DFT results

* V3W [No. 123], neutral tungsten vacancy defect, 32 atoms per supercell: r2SCAN+SOC D(E) averaged from about 0.4 eV below to about 0.4 eV above EF 1.285 states/eV per atom